{"formula": "a-InGaZnO4 (low density, 5.24 g/cc)", "case": "Zn atom (neighbours O at 1.91, 1.93 and 2.08 Å; H at 1.61 Å; nearest metal Zn at 2.83 Å; 1.61 Å from the defect) at interstitial H (charge -1; as H on metal; nearest metals Zn at 1.6 Å, Zn at 1.7 Å, Ga at 3.0 Å, In at 3.1 Å and Zn at 3.1 Å)", "xc": "HSE06 on r2SCAN geometries", "remark": "such values missed their lab check; a learned potential made the glass; usually not the lowest form at this charge; includes a lasting rearrangement of the glass", "quadrupole coupling C_Q of ⁶⁷Zn [MHz]": 22.5, "field-gradient asymmetry η": 0.17}